Computed values

Calculations on a surface Ir atom (bonded to O and 9 Ir, and to O of the adsorbate; 1.1 Å below the adsorbate-free surface's top heavy atom) beside intact adsorbed RuO4 on Ir(111) with a quarter monolayer of O adsorbed at fcc hollows in a (2×2) pattern (adsorbate coverage of 0.98 per nm²) with PBEsol ΔSCF on r²SCAN+rVV10 geometries (remark: its lab check passed, but had no case like this; a bond of the surface opens) yield a core-level Ir 4f7/2 binding energy (from the Fermi level, calibrated to one measured line) of 61.04 eV and a core-level Ir 4f7/2 binding-energy shift (relative to the substrate's own line) of 0.23 eV.